- Ti$_{2}$Cr$_{2}$C$_{3}$ [C2/m]: r2SCAN maximum local magnetic moment 1.11 μB, magnetic polarization J 0.00 T, absolute spin polarisation at the Fermi level 0.00 %, ferromagnetic stabilization energy relative to the lowest competing magnetic order -30 meV per magnetic atom